Crystal	Symmetry	Functional	Average distance from the Ta site to its 10 nearest neighbors [Å]
TaGeSi	Cm	LDA	2.713
Ta3GeSi5	Cm	PBE	2.721
ZrTaTi2Ge2Si6	C2	r2SCAN	2.727